DFT results

With rev-vdW-DF2, we obtain for the dissociation of adsorbed HCOOH into adsorbed CHOH and O on CH2CHCH2-precovered Rh(211) (2.8 CH2CHCH2 per nm²) (simulation cell of 1.07 nm² in the surface plane) (remark: this method missed its lab check on clean surfaces' barriers; the barrier may be too high, as the path starts above the reactants' lowest state; the layer rearranges into a higher form than its reference, and a lower one may exist) an energy barrier for the surface reaction from the adsorbed initial state of 1.11 eV, a saddle-point energy with respect to the gaseous reactant of 0.53 eV and a TS energy shift, covered minus clean surface, gas-referenced of 0.63 eV.
With rev-vdW-DF2, we obtain for the reaction AlH3I* → AlH2I* + H* on Al/Cu-terminated η2-CuAl(001) (axes b < c < a) (remark: this method missed its lab check) an energy barrier for the surface reaction from the adsorbed initial state of 0.63 eV.
Calculations on *CH3CHCH → *CH2CHCH + *H on Mo5Si3(110) (Si-terminated) with RPBE//rev-vdW-DF2 (remark: a much lower path may exist) yield an energy barrier for the surface reaction from the adsorbed initial state of 1.29 eV.
With optB88-vdW//rev-vdW-DF2, we obtain for CH3CH(CH3)OH* → CH3CH(CH2)OH* + H* on Mo(110) precovered with 5.3 I/nm² (simulation cell of 1.12 nm² in the surface plane) (remark: the same calculation in rev-vdW-DF2 missed its lab check on clean surfaces' barriers; the barrier may be too high, as the path starts above the reactants' lowest state) an energy barrier for the surface reaction from the adsorbed initial state of 1.24 eV, a saddle-point energy with respect to the gaseous reactant of 0.44 eV and a TS energy shift, covered minus clean surface, gas-referenced of 0.75 eV.
Calculations on the reaction Ni(tmeda)Cl2* → Ni(CH3N(CH2)CH2CH2N(CH3)CH3)Cl2* + H* on Al/Ni-terminated NiAl(110) precovered with 5.5 C2H5 per nm² (1.64 nm² cell, tmeda: tetramethylethylenediamine) with r2SCAN+rVV10//rev-vdW-DF2 (remark: the same calculation in rev-vdW-DF2 missed its lab check on clean surfaces' barriers; the layer has a lower arrangement that the search missed; the search may have missed a lower arrangement of the layer; the barrier may be too low, as DFT didn't follow the whole path; may be bound too weakly, as this method favours another spin) yield an energy barrier for the surface reaction from the adsorbed initial state of 1.83 eV, a saddle-point energy with respect to the gaseous reactant of 1.09 eV and a TS energy shift, covered minus clean surface, gas-referenced of 1.23 eV.
With rev-vdW-DF2, we obtain for the reaction MoF6* → MoF5* + F* on Si-terminated Mo3Si(110) precovered with 8.9 Si per nm² (1.35 nm² cell) (remark: this method missed its lab check on clean surfaces' barriers; further bonds break past the saddle) an energy barrier for the surface reaction from the adsorbed initial state of 0.25 eV, a saddle-point energy with respect to the gaseous reactant of -1.44 eV and a TS energy shift, covered minus clean surface, gas-referenced of -0.02 eV.
Calculations on the reaction CH3CH(CH3)OH* → CH3CH(CH3)O* + H* on Ir(111) precovered with 2.5 Me-amd per nm² (1.61 nm² cell, Me-amd: N,N'-dimethylacetamidinate) with rev-vdW-DF2 (remark: this method missed its lab check on clean surfaces' barriers) yield an energy barrier for the surface reaction from the adsorbed initial state of 0.69 eV.
With r2SCAN+rVV10//rev-vdW-DF2, we obtain for dissociation of adsorbed cyclo[CH2CH2CH2CH2CHCH] into cyclo[CH2CH2CH2CHCHCH]* and H* on Al/Ru-terminated RuAl(110) (remark: the same calculation in rev-vdW-DF2 missed its lab check; the slab's lower magnetic state isn't used) an energy barrier for the surface reaction from the adsorbed initial state of 0.08 eV and a saddle-point energy with respect to the gaseous reactant of -1.33 eV.
Calculations on the reaction CH3OH* → CH2OH* + H* on Ru(10-15) precovered with 1.8 (Cp) per nm² (1.69 nm² cell) with optB88-vdW//rev-vdW-DF2 (remark: the same calculation in rev-vdW-DF2 missed its lab check on clean surfaces' barriers; the barrier may be too high, as the path starts above the reactants' lowest state) yield an energy barrier for the surface reaction from the adsorbed initial state of 0.80 eV and a reverse activation energy relative to the separately adsorbed products of 0.94 eV.
With r2SCAN+rVV10//rev-vdW-DF2, we obtain for the reaction CH3CH(CH3)O* → CH3CH(CH2)O* + H* on Si/Ti-terminated Ti5Si3(0001) (remark: the same calculation in rev-vdW-DF2 missed its lab check; run without spin, with rev-vdW-DF2's change with spin added; the program warned about an electronic state; further bonds break past the saddle) an energy barrier for the surface reaction from the adsorbed initial state of 1.06 eV.
Calculations on the reaction Zr(cyclo[C(CH3)CHCCHCH])* → Zr* + cyclo[C(CH3)CHCCHCH]* on Al-terminated D023-ZrAl3(110) with rev-vdW-DF2 (remark: this method missed its lab check) yield an energy barrier for the surface reaction from the adsorbed initial state of 2.35 eV.
Calculations on the bond-breaking step SiFCH3* → CH3* + SiF* on the Mo/Si-terminated (110) slab of tetragonal MoSi2 with optB88-vdW//rev-vdW-DF2 (remark: the same calculation in rev-vdW-DF2 missed its lab check) yield an energy barrier for the surface reaction from the adsorbed initial state of 0.74 eV.
With RPBE//rev-vdW-DF2, we obtain for the reaction Al(C2H5)2(acac)* → Al(C2H5)(acac)* + C2H5* on Al-terminated Ni2Al3(10-11) (acac: acetylacetonate) an energy barrier for the surface reaction from the adsorbed initial state of 0.42 eV and a saddle-point energy with respect to the gaseous reactant of -0.39 eV.
Calculations on the surface reaction Ta(CH3)NCl2* → TaNCl2* + CH3* on the N termination of ε-phase TaN(10-11) with RPBE//rev-vdW-DF2 (remark: an earlier saddle may be higher) yield an energy barrier for the surface reaction from the adsorbed initial state of 0.69 eV.
With r2SCAN+rVV10//rev-vdW-DF2, we obtain for the reaction SiIOC(CH3)(CHC(CH3)(O))* → SiOC(CH3)(CHC(CH3)(O))* + I* on Ni/Si-terminated NiSi(010) (axes b < a < c) (remark: the same calculation in rev-vdW-DF2 missed its lab check; the saddle has no imaginary mode on a rigid slab) an energy barrier for the surface reaction from the adsorbed initial state of 0.80 eV.
With r2SCAN+rVV10//rev-vdW-DF2, we obtain for SiH3Cl* ⟶ SiH3* + Cl* on a 17.7 nm⁻² Pt-precovered, Si-terminated PtSi(011) surface (b < a < c) (simulation cell of 1.58 nm² in the surface plane) (remark: the same calculation in rev-vdW-DF2 missed its lab check on clean surfaces' barriers; an adsorbed state may be short-lived; it may split as it lands; the path may rise further; only an estimate, as no saddle converged; further bonds break past the saddle; the top lies below the separated reactants or products) an energy barrier for the surface reaction from the adsorbed initial state of -0.07 eV.
With r2SCAN+rVV10//rev-vdW-DF2, we obtain for Hf(NH3)Cl* → HfCl* + NH3* on Hf/N-terminated HfN(100) (remark: the same calculation in rev-vdW-DF2 missed its lab check; the saddle is mainly another motion than the bond's breaking) an energy barrier for the surface reaction from the adsorbed initial state of 0.73 eV.
Calculations on the elementary step SiH3I* → SiH3* + I* at the Co/Si-terminated (110) surface of CoSi2 with rev-vdW-DF2 (remark: this method missed its lab check; it probably has a faster way to split) yield an energy barrier for the surface reaction from the adsorbed initial state of 0.08 eV and a saddle-point energy with respect to the gaseous reactant of -1.36 eV.
Calculations on dissociation of adsorbed SiH3CH3 into adsorbed CH3 and SiH3 on the Si-terminated (112) surface of tetragonal WSi2 carrying 14.5 Si adatoms per nm² (simulation cell of 1.24 nm² in the surface plane) with r2SCAN+rVV10//rev-vdW-DF2 (remark: the same calculation in rev-vdW-DF2 missed its lab check on clean surfaces' barriers; the surface itself rearranges; the layer rearranges into a lower form than its reference; an adsorbed state may be short-lived; the search may have missed a lower arrangement of the layer) yield an energy barrier for the surface reaction from the adsorbed initial state of 1.92 eV.
Calculations on the reaction AlCl3* → AlCl2* + Cl* on Al/Sc-terminated Al3Sc(111) precovered with 2.5 Me-amd per nm² (2.03 nm² cell, Me-amd: N,N'-dimethylacetamidinate) with RPBE//rev-vdW-DF2 (remark: the layer rearranges into a higher form than its reference, and a lower one may exist; the saddle has no imaginary mode on a rigid slab; the reactant is unbound in this method, so this means little; the top lies below the separated reactants or products) yield an energy barrier for the surface reaction from the adsorbed initial state of -0.50 eV.